Calculated properties

## Zn3Sb2 (space group P42/nmc)
r²SCAN+rVV10 results
net magnetization: 0.00 μB/atom

## LiAlZrO₄ (space group Imma, #74)
DD-r²SCANH with spin-orbit coupling results
difference between the lowest direct and fundamental band gaps (E_dir − Eg) in DD-r2SCANH: 0.00 eV

## Pt₇Au (space group Fm-3m, #225), Arᵢ
DFT (r2SCAN) results
remark: for that concentration alone, with the framework broken
single-atom argon binding energy in the host: -9.73 eV

## NbVC2 (space group R-3m), (10-14) surface
DFT (r2SCAN) results
work function φ: 3.94 eV

## MnFeAl₄ (space group Cmmm, #65)
DFT (r2SCAN) results
calculated density: 4.42 g/cm³
energy relative to the most stable decomposition products: 65 meV per atom
E_coh per atom: 3.91 eV per atom
density of states at the Fermi energy: 0.29 per eV per atom

## Y2Co2Al (space group Immm)
DFT (r2SCAN) results
calculated density: 5.60 g/cm³
energy relative to the most stable decomposition products: 8 meV per atom
E_coh per atom: 4.53 eV per atom
density of states at the Fermi energy: 0.42 per eV per atom

## ZnGaSnBi₃ (space group Imm2, #44)
r²SCAN+rVV10 results
bulk modulus B: 43 GPa

## Fe2Ir (space group P4/mmm)
DFT (r2SCAN) results
largest site-resolved magnetic moment: 3.39 μ_B
magnetization: 2.10 T
absolute value of the spin polarization at EF: 42 %
energy gain of the FM state over the most stable alternative spin configuration: 20 meV per magnetic atom

## dihafnium nitride (Hf₂N) (space group P-3m1, #164), (01-13) face
DFT (r2SCAN) results
work function φ: 3.59 eV

## SrGa₂O(BO₃)₂ (space group Cm, #8)
hybrid DFT (HSE06) results
theoretical minimum direct band gap: 5.94 eV
theoretical electronic band gap Eg with SOC included: 5.75 eV

## CrRhGe (space group P-62m, #189)
DFT (r2SCAN) results
calculated density: 8.49 g/cm³
energy relative to the most stable decomposition products: -10 meV per atom
E_coh per atom: 4.65 eV per atom
density of states at the Fermi energy: 0.45 per eV per atom

## zinc-blende chromium arsenide
r²SCAN+rVV10 results
net magnetization: 1.50 μB/atom
measured: CrAs (zincblende, F-43m): saturation moment per atom 1.5 μB (film, 300 K, epitaxial on GaAs(001), field in plane, SQUID magnetometry)

## ZrCoP(101) surface (space group Pnma, #62), without spin polarization
DFT (PBEsol) results
surface energy per unit area: 2.27 J/m2

## Mg3TiO2(BO3)2 (space group Pmc21)
r²SCAN+rVV10 results
bulk modulus B: 151 GPa

## Cd2Zn2Te3Se (space group C2), Te on Cd's site
the study of a defect in DD-RSH-CAM (with r²SCAN+rVV10's lattice and size correction) results
donor level below the CBM (DD-RSH-CAM): 1.50 eV
defect acceptor ionization energy EA − EV from DD-RSH-CAM: 1.64 eV
DD-RSH-CAM energy separation between the deepest defect level and the nearer of the VBM and CBM: 0.69 eV

## cubic BaSnO3 (space group Pm-3m), (211) surface
DFT (r2SCAN) results
surface energy per unit area: 1.38 J/m2

## ThTaC₂(112) surface (space group Pnma, #62)
DFT (r2SCAN) results
surface energy per unit area: 2.14 J/m2

## PdInSb (space group F-43m, #216)
DFT (r2SCAN) results
net magnetization: 0.00 μB/atom

## Ba₂ZnP₂ (space group Ibam, #72)
r²SCAN+rVV10 results
cell volume per atom: 28.2 Å3/atom

## monoclinic vanadium dioxide (space group P2₁/c, #14)
r²SCAN+U+rVV10 results
remark: the magnetic order is undecided
net magnetization: 0.33 μB/atom

## HfV₂Ga₄ (space group I4/mmm, #139)
DFT (r2SCAN) results
modulus of elasticity in shear: 94 GPa
Young's modulus of elasticity: 228 GPa

## BiSbO4 (space group Pnna)
DFT (r2SCAN) results
calculated density: 8.12 g/cm³
E_coh per atom: 4.21 eV per atom

## layered perovskite lanthanum dititanate (space group P2₁, #4)
r²SCAN+rVV10 results
bulk modulus B: 152 GPa

## calcium orthotellurate (Ca₃TeO₆) (space group P2₁/c, #14), (001) face
HSE06, as a correction to r²SCAN+rVV10 results
remark: from the mean of two faces 1.0 eV apart; about 1.6 eV less on a face of like energy
ionization energy of the lowest-energy surface (HSE06): 6.57 eV
EA (HSE06): 0.78 eV